DFT results

| compound | theory | d_TS(ad–Cu), shortest, lowest-barrier hop [angstrom] | height above the topmost atom of the clean surface at the saddle point of the lowest-barrier hop [angstrom] | Bader charge at the saddle point of the lowest-barrier hop [e] | abs(m_s) of the adatom from Hirshfeld partitioning, saddle point of the lowest-barrier hop [Bohr magnetons] |
|---|---|---|---|---|---|
| isolated Ru adatom on strained Cu(110) (in-plane ε_xx = ε_yy = −1.5%) | r²SCAN+rVV10 | 2.42 | 0.98 | -0.10 | 1.95 |